Simulation summary

Zr4BN3 (Pm-3m), at 8 GPa
functional: PBEsol
D(E) averaged from about 0.2 eV below to about 0.2 eV above EF: 0.305 states/eV per atom

triclinic C22H12N2O2S (P-1, no. 2)
functional: HSE06+D3(BJ)
remark: doubtful
electron band mass: 4.88 m_e

NbPt3S8 (C2/m)
functional: GFN1-xTB (tight binding)
D(E) averaged from about 0.4 eV below to about 0.4 eV above EF: 0.431 states/eV per atom

tetragonal NbPd5Si (P4/mmm, no. 123)
functional: PET-OMat-S (machine-learned potential)
bulk elastic modulus: 173 GPa